Ba3Hf2SnO9 in P-3m1, no. 164 by DFT-PBEsol → lattice constant a 5.868 Å, lattice constant c 7.186 Å
tetragonal ZrO2(100) surface, 5.4 Å film by DFT-PBEsol → ionization potential 4.7 eV
L12 Pt3Ni in Pm-3m by DFT-PBE (remark: not the ground state) → density of states within about 0.2 eV of the Fermi level 1.635 states/eV per atom, mean Fermi velocity 2.904 10⁵ m/s, spin polarisation near the Fermi level -45.61 %, largest spin moment on one atom 0.812 μB
karrooite (MgTi2O5) in Cmcm, neutral O vacancy (next to 2 Mg and 2 Ti), 48-atom cell by DFT-PBE → mean outward shift of the defect site's first shell of neighbours 0.255 Å, largest shift of a host atom 0.287 Å
D022-TiGa3(100) surface in I4/mmm, no. 139, 3.8 Å film by DFT-PBE → density of states within about 0.2 eV of the Fermi level 0.869 states/eV per atom
Fe5CoNi2 in Cmm2, no. 35 by DFT-PBEsol → net magnetic moment 1.8 μB per atom
Nb2AsP in Imm2, (010) surface, 5.1 Å film by DFT (LDA) → mean distance to the nearest neighbour 2.487 Å, distance between the film's outermost nuclei 3.362 Å, shortest distance between two atoms 2.436 Å
MgZnSnGeO6 in R3, no. 146 by DFT (r2SCAN) → mean electron effective mass 0.28 electron masses